Simulation summary

AlAs$_{3}$BGa [Imm2] by DFT (PBEsol) => incompressibility 86 GPa
In5GaAl2N2P6 [Cm] by PET-OMAD-S (machine-learned potential) => incompressibility 81 GPa